Computed values

* Al2O3 on (001)-oriented Si, added F atom (bonded to 1 Si at 1.60 Å; 0.4 Å into the amorphous Al2O3 from the interface) at a Si dangling bond (backed by two Si and one O) with added F (charge 0; 0.2 Å into the Si from the interface) in a stack: hybrid DFT (HSE06) (remark: one small model of the interface) q_F (IAO, ground state) -0.52 e